Simulation summary

Formula	Symmetry	Method	Mn–C nearest-neighbor distance [Å]	Mo–C nearest-neighbor distance [Å]	Mn–Al nearest-neighbor distance [Å]	Mo–Al nearest-neighbor distance [Å]
trigonal Al₂C₂MnMo₃	P3m1, trigonal	DFT (r2SCAN)	2.00	2.11	2.70	2.74